- Ru8PdPt [R3m]: r²SCAN volume 13.8 Å³ per atom
- monoclinic ReS₈TaW₂ [Cm, #8]: vdW-DF3-opt2 volume 18.0 Å³ per atom